DFT results

Q: What does r²SCAN+rVV10 with HSE06 band edges give for substitutional N on the Te site in Ga2Se2Te [I41md]?
A: The number of singly occupied orbitals in the 0 charge state is 1 and the number of singly occupied orbitals in the -1 charge state is 0.00.

Q: What does r²SCAN with HSE06 band edges give for Sb on Sn's site in Be2Sn2As3P [C2]?
A: The number of singly occupied orbitals in the +1 charge state is 0.00 and the number of singly occupied orbitals in the 0 charge state is 1.